Computed values

SevenNet-l3i5 (machine-learned potential) predicts that monoclinic Zn₈AgAu in P2/m, No. 10 (remark: without LO-TO splitting) has a highest Γ-point phonon frequency of 189 cm⁻¹. LDA predicts that NiAs-type CoS in P6₃/mmc, No. 194 has a formation energy of -0.56 eV per atom. As measured, it has a formation enthalpy of -82.8 kJ/mol.